Computed values

We ran DFT (PBEsol) on a slab model of the (100) surface of Pd-Au-Bi compound Pd4Au4Bi (thickness: approx. 9 Å, indexing: ordered cell, substitution: Li for outermost Au) and found that its workfunction is 4.2 eV. When orthorhombic barium disilicide (space group Pnma) is calculated with HSE06 hybrid DFT, the computed largest energy gap near the Fermi level is 1.258 eV and the computed HOMO-LUMO gap is 1.258 eV. Measurements on it find a band gap of 1.3 eV (orthorhombic BaSi2 type, 300 K, indirect). We ran MACE-MPA-0 (machine-learned potential) on trigonal Ge1 Se11 Ta6 (space group P31m) (middle dopant–dopant configuration) (remark: doubtful: it includes the strain energy of another functional's geometry) and found that its energy of the pair relative to the two isolated defects is -1.250 eV. We ran WC on a (10-10) slab of trigonal Co-Pd compound CoPd (space group P-3m1) (d_slab = 9.1 Å) and found that its DOS near EF (about ±0.2 eV) is 1.346 states/eV per atom, its spin polarization near the Fermi level is -58.38 % and its max. atomic spin moment ms is 1.949 μ_B. We ran DFT (PBEsol) on a neutral selenium vacancy in orthorhombic Rb3 S2 Se2 Ta1 (space group Fmm2) (relative to the pure elements, supercell of 32 atoms) and found that its defect formation enthalpy ΔHf is 3.9 eV. We ran r2SCAN meta-GGA on gold incorporated on the rhodium sublattice (next to 3 Ge and 8 Zn) in hexagonal Ge1 Rh2 Si1 Zn4 (space group P-6m2) (site fraction 1/8) and found that its energy of substitution is 1.6 eV. When tetragonal Fe-Pt compound Fe8Pt (space group I4/mmm) is calculated with DFT (PBEsol), the lattice parameter along the a axis is 8.565 angstrom, the lattice constant c is 2.861 angstrom, the density ρ is 10.15 g/cc, the average nearest-neighbour interatomic distance is 2.415 angstrom and the shortest interatomic distance d_min is 2.349 angstrom. When a (11-20) slab of trigonal Pb2 S2 Sn1 Te1 (space group P-3m1) (d_slab = 4.3 Å) is calculated with HSEsol, the ionisation energy is 5.2 eV. We ran r²SCAN-L on Fe substituting for Ti in LiNbO3-type ZnTiO3 (space group R3c) (1 in 8) and found that its net magnetic moment of the simulation cell (spin only) is 2 μ_B and its max. atomic spin moment ms is 1.644 μ_B. We ran r²SCAN+rVV10 on a (100) slab of tetragonal Ca-Rh-Al compound CaRh2Al2 (space group P4/mbm) (d_slab = 11.1 Å) and found that its DOS near EF (about ±0.2 eV) is 0.375 states/eV per atom. We ran r2SCAN meta-GGA on a (100) slab of tetragonal BaMnIrAs2 (barium manganese iridium arsenide) (space group I-4m2) (d_slab = 3.9 Å) (remark: not the ground state) and found that its average nearest-neighbour interatomic distance is 2.580 angstrom, its film thickness (nucleus to nucleus) is 4.835 angstrom and its shortest interatomic distance d_min is 2.338 angstrom. We ran DFT (PBEsol) on cesium incorporated on the rubidium sublattice in α-rubidium azide (space group I4/mcm) (site fraction 1/8) and found that its energy of substitution is 0.0 eV. We ran DFT (PBEsol) on a neutral niobium-on-tantalum antisite defect in monoclinic Ta-Nb compound Ta2Nb5 (space group C2/m) (28-atom host supercell, Nb-rich regime) and found that its defect formation enthalpy ΔHf is 0.0 eV. When a two-dimensional crystal of orthorhombic InGaSe3 (indium gallium selenide) (space group Cmc21) (1 monolayer) is calculated with N12, the computed bandgap energy is 1.3 eV. We ran HSE06 hybrid DFT on neutral interstitial hydrogen in orthorhombic Al3 As1 Ga1 Sb3 (space group Amm2) (cell size N_atoms = 32) and found that its computed largest energy gap near the Fermi level is 0.325 eV and its computed HOMO-LUMO gap is 0.000 eV. We ran BEEF-vdW on the (110) surface of Ta2Ru (space group P4/mmm) (6.7 Å film) (remark: doubtful) and found that its DOS near EF (about ±0.2 eV) is 1.083 states/eV per atom. We ran BLYP on germanium incorporated on the oxygen sublattice (6-fold site) in tetragonal SRO (space group I4/mcm) (site fraction 1/24) and found that its DOS near EF (about ±0.4 eV) is 0.504 states/eV per atom, its spin polarization near the Fermi level is -17.19 %, its net magnetic moment of the simulation cell (spin only) is 12.97 μ_B and its max. atomic spin moment ms is 1.274 μ_B. We ran HSE06 hybrid DFT on CrPO5 (space group Cc) and found that its computed largest energy gap near the Fermi level is 3.120 eV, its computed HOMO-LUMO gap is 3.120 eV and its max. atomic spin moment ms is 0.956 μ_B. When orthorhombic Al2 As4 B1 Ga1 (space group Pmm2) is calculated with r2SCAN meta-GGA, the lattice parameter along the a axis is 3.835 angstrom, the lattice constant b is 7.720 angstrom and the lattice constant c is 5.511 angstrom. We ran r2SCAN meta-GGA on titanium incorporated on the gold sublattice in purple gold (AuAl2) (site fraction 1/8) and found that its energy of substitution is 3.1 eV. When a neutral nitrogen vacancy (next to 1 Mg and 3 Sc) in tetragonal MgSc6SnN8 (magnesium scandium tin nitride) (space group P-42m) (cell size N_atoms = 32) is calculated with r²SCAN+rVV10, the computed largest energy gap near the Fermi level is 0.811 eV and the computed HOMO-LUMO gap is 0.233 eV. When monoclinic Al3 As1 In1 Sb3 (space group Cm) is calculated with DFT (PBEsol), the hole effective mass mh* harmonically averaged over directions is 0.153 mₑ, the G_Hill is 28.44 GPa, the Young's modulus (Voigt–Reuss–Hill average) is 72.70 GPa, the max. Γ phonon freq. (computed cell) is 335.4 cm-1, the mixing enthalpy with respect to I-42m In4AsSb3 and I-42m Al4AsSb3 is 2.008 meV per atom and the ν_VRH is 0.278. We ran r²SCAN+D3(BJ) on a neutral oxygen vacancy (site 1 of 7) in triclinic strontium pyrovanadate (space group P-1) (cell size N_atoms = 44) and found that its net magnetic moment of the simulation cell (spin only) is 2 μ_B and its max. atomic spin moment ms is 0.692 μ_B. We ran DFT-LDA on a neutral Ag vacancy in BaSrPdAg (space group F-43m) (32-atom cell) and found that its DOS near EF (about ±0.4 eV) is 0.561 states/eV per atom. When the (010) surface of Tl2Cu2ZrS4 (space group C2/m) (7.4 Å film) is calculated with HSE06 hybrid DFT, the surface formation energy is 0.4 J/m2. When silver incorporated on the copper sublattice (site 1 of 2) in tetragonal Rh-Cu compound RhCu3 (space group I4/mmm) (site fraction 1/24) is calculated with SG4 (remark: doubtful: it includes the strain energy of another functional's geometry), the energy of substitution is 0.5 eV. When hexagonal KBaSb (potassium barium antimonide) (space group P63/mmc) is calculated with AM05, the Debye temperature (elastic) is 176.7 K. When a neutral calcium vacancy in tetragonal Ca2IrPt3Si4 (calcium iridium platinum silicide) (space group P-4m2) (cell size N_atoms = 30) is calculated with DFT (PBEsol), the DOS near EF (about ±0.4 eV) is 0.373 states/eV per atom. We ran LAK on a two-dimensional crystal of Bi2 Sb2 Se3 Te3 and found that its computed largest energy gap near the Fermi level is 0.766 eV and its computed HOMO-LUMO gap is 0.766 eV. When tetragonal Ga2 Si1 Te1 (space group I-42d) is calculated with r2SCAN meta-GGA, the lattice parameter along the a axis is 5.914 angstrom and the lattice constant c is 11.81 angstrom. We ran DFT (PBEsol) on Cl substituting for O (next to 1 Hf and 2 Sn) in HfSnO4 (space group Pmmm) (3.12% Cl) and found that its computed largest energy gap near the Fermi level is 1.723 eV and its computed HOMO-LUMO gap is 0.000 eV. We ran DFT (PBEsol) on In5AlAs3Sb3 (space group Amm2) and found that its heat of formation is 0.0 eV/atom.